Simulation summary

1. Al7 Mg1 [R3̄m, no. 166]: PET-MAD-S 1.6 (machine-learned potential) formation energy 0.02 eV per atom